With GGA-PBEsol, we obtain for rhombohedral ordered Hf$_{0.5}$Zr$_{0.5}$ in R$\bar{3}$m, no. 166 a N(E) within ~0.2 eV of E$_F$ of 1.439 states/eV per atom and a ⟨v$_F$⟩ of 4.734 10⁵ m/s.
Calculations on monoclinic IrMo$_3$O$_8$ in P2/m, no. 10 with MACE-MPA-0 (machine-learned potential) yield a cell volume per atom of 11.9 Å3/atom.
Calculations on the Fe$_{Al}$ defect in tetragonal AlNaSi in P4/nmm, no. 129 (doped at 1 in 8, biaxially strained by +0.75% in the (001) plane) with GGA-PBEsol yield a N(E) within ~0.4 eV of E$_F$ of 0.305 states/eV per atom, a degree of spin polarisation around E$_F$ of -14.26 %, a net magnetic moment of the simulation cell (spin only) of 2.33 Bohr magnetons and a largest on-site spin moment of 1.989 Bohr magnetons.
Calculations on the (11-20) surface of PbCdSSe in R3m (10.4 Å film) with HSE yield a calculated VBM–CBM gap of 2.26 eV.
With LDA, we obtain for the Zn$_{Al}$ defect (site 2 of 4) in orthorhombic Al$_4$InAs$_4$Sb in Imm2, no. 44 (site fraction 1/12) a lattice constant a of 4.043 Å, a b-axis length of 4.112 Å, a unit cell dimension c of 29.45 Å, a mean dopant-site bond length (CN = 4) of 2.518 Å and a lattice volume change on a per-atom basis of -0.514 %.
With r²SCAN+SOC, we obtain for a neutral Cu vacancy (V_Cu) in thorium copper hydride (ThCu₂H₂) in P6/mmm, hexagonal (simulation box of 30 atoms) a N(E) within ~0.4 eV of E$_F$ of 0.411 states/eV per atom.
Calculations on the neutral V$_{Hf}$ defect in rocksalt hafnium(III) nitride in Fm$\bar{3}$m, no. 225 (32-atom cell, N-rich growth conditions) with MACE-MPA-0 (machine-learned potential) yield an E$_f$ of -1.72 eV.
With GGA-PBE, we obtain for chalcopyrite zinc silicon diphosphide in I$\bar{4}$2d, no. 122 a formation enthalpy of -0.33 eV per atom. In the lab, it shows a formation enthalpy of -123.9 kJ/mol, or -0.321 eV/atom.